Calculations on NaSrBO3 (P21/c) (at 300 K) with DFT (r2SCAN) yield a median free path of the heat carriers of 6.8 nm, a κ-weighted median phonon speed of 2.8 km/s and a median heat-carrier lifetime of 2.4 ps.